Calculated properties

Compound; Case; Theory; Remark; Result
clean Ir(111); reaction GeH4 → GeH3* + H* (dissociative adsorption), 1.02 nm² cell; rev-vdW-DF2//r2SCAN+rVV10; "not checked against measurements; other bonds change too"; product energy referenced to the separated reactants -2.26 eV
decomposition of adsorbed Ti(NH2)(HI)I to adsorbed Ti(NH2)I and adsorbed HI on N/Ti-terminated TiN(100); -; rev-vdW-DF2; this method puts whole depositions too far uphill; reaction energy E_rxn, non-interacting separate adsorbates 0.21 eV
hydroxylated m-ZrO2(-111) with 4.5 × 10¹⁴ bridging OH/cm²; "reaction O-H* + MoO2Cl2 → O-MoO2Cl* + HCl at a full inhibitor layer of (dimethylamino)trimethylsilane (bound by SiMe3(NMe2) + H* → SiC3H9* + C2H7N; 3.0 per nm²), less one molecule per cell,, 1.33 nm² cell"; r2SCAN+rVV10; not checked against measurements; reaction energy between isolated reactants and isolated products -1.37 eV
O2_ads → 2 O_ads on Ru(0001) (preadsorbed Cp, 1.3 nm⁻²); 1.59 nm² cell; optB88-vdW//rev-vdW-DF2; "not checked against measurements; an adsorbed state may be short-lived; it may split as it lands"; reaction energy E_rxn, non-interacting separate adsorbates -3.69 eV
fluorosilicate glass (SiOF) with 7% F (modelled as Si36F8O68); reaction Si-F + H2 → Si-H + HF of one molecule with one Si-F bond, at one 1.58 Å bond picked as typical, with the attacked Si bonded to F at 1.58, O at 1.61, O at 1.61 and O at 1.61 Å, and the leaving F to 1 Si; r2SCAN on r2SCAN+rVV10 geometries; "the same calculation in r2SCAN+rVV10 missed its lab check on reaction energies; the glass is a bond-switching model"; ΔE_rxn (vs. free molecule + empty glass, by-product removed to the gas phase, negative = favourable) 1.43 eV
CHCHCHCHCHCH* → 2 CHCHCH* on Cu(111); -; RPBE//rev-vdW-DF2; not checked against measurements; reaction energy E_rxn, non-interacting separate adsorbates 1.20 eV
Si(001)-(2×1), bare except at the reaction site; "reaction SiHCl2* → SiCl2* + H* (decomposition of an adsorbed fragment; the group's H moves to a surface Si atom that is three or more bonds from its site, and its Si atom bonds to a surface Si atom that is two bonds from its site) at the two atoms of one dimer (Si-SiHCl2 and Si-H), 2.36 nm² cell"; r2SCAN+rVV10; not checked against measurements; reaction energy -0.97 eV
the reaction cyclo[C(CCHO)CCHCHCH]* + O* → cyclo[C(CCO)CCHCHCH]* + OH* on Rh(211); -; rev-vdW-DF2; not checked against measurements; reaction energy E_rxn, non-interacting separate adsorbates -0.16 eV
a-SiO2 with a surface OH coverage of 4.1 per nm²; "reaction [C6H4N3]* + Ru(EtCp)2 → EtCp* + [C6H4N3]Ru(EtCp) (Ru(EtCp)2 = bis(ethylcyclopentadienyl)ruthenium) at a full inhibitor layer of benzotriazole (bound by benzotriazole + OH* → C6H4N3* + H2O; 2.1 per nm²), 1.45 nm² cell"; ωB97M-V//r2SCAN+rVV10; "not checked against measurements; one patch of a glass that a learned potential made; the slab has a lower form"; reaction energy between isolated reactants and isolated products 2.93 eV
amorphous Si3N4 with 4.3 NH2 and 4.3 NH per nm²; reaction NH2* + imidazole → N2C3H3* + NH3, 1.16 nm² cell; optB88-vdW//r2SCAN+rVV10; "not checked against measurements; its edge-sharing tetrahedra may be unusually reactive; one patch of a glass that a learned potential made; other bonds change too; the slab has a lower form"; "reaction energy to the adsorbed products, relative to the separated reactants -0.67 eV; reaction energy between isolated reactants and isolated products -0.47 eV; byproduct desorption energy, E_des 0.20 eV"
conversion of an adsorbed C6 ring into an adsorbed C6 chain on the Si termination of NbSi2(10-12); chain-C6: a chain of bare carbon atoms, ring-C6: a ring of bare carbon atoms; RPBE//rev-vdW-DF2; "not checked against measurements; the surface itself rearranges"; reaction energy E_rxn, non-interacting separate adsorbates -0.87 eV
Si3H8* ⟶ SiH3SiHSiH3* + H* dissociation on the mixed Ru/Si-terminated (110) facet of RuSi (CsCl type); -; RPBE//rev-vdW-DF2; "not checked against measurements; an adsorbate has partly split; a bond is so stretched that an adsorbate may be little more than its pieces"; reaction energy E_rxn, non-interacting separate adsorbates 0.39 eV
HCOOH* + Cl* → HCOO* + HCl* step on the (0001) surface of Co; -; optB88-vdW//rev-vdW-DF2; not checked against measurements; reaction energy E_rxn, non-interacting separate adsorbates 0.91 eV
the reaction SiF2N(CH3)2* → N(CH3)2* + SiF2* on Si-terminated C54-TiSi2(111); -; r2SCAN+rVV10//rev-vdW-DF2; not checked against measurements; reaction energy E_rxn, non-interacting separate adsorbates 0.58 eV
amorphous SiO2 with one OH group to six Si (modelled as Si36O75H6); reaction Si-OH + NH3 → Si-NH2 + H2O of one molecule with one Si-OH bond, at one 1.61 Å bond picked as typical, with the attacked Si bonded to 4 O, and the leaving O to 1 H and 1 Si at an angle of 125° to the bond; r2SCAN+rVV10; "this method missed its lab check on reaction energies; the glass is a bond-switching model"; ΔE_rxn (vs. free molecule + empty glass, by-product removed to the gas phase, negative = favourable) 0.51 eV
aminated monoclinic HfO2(001), with 3.8 bridging NH2 and 3.8 bridging OH per nm²; reaction O-H* + SiMe3(NMe2) → O-SiMe3* + HNMe2 (SiMe3(NMe2) = (dimethylamino)trimethylsilane), 1.06 nm² cell; HSE06-D3(BJ)//r2SCAN+rVV10; "not checked against measurements; the slab has a lower form"; "reaction energy to the adsorbed products, relative to the separated reactants -0.33 eV; reaction energy between isolated reactants and isolated products 0.07 eV; byproduct desorption energy, E_des 0.41 eV"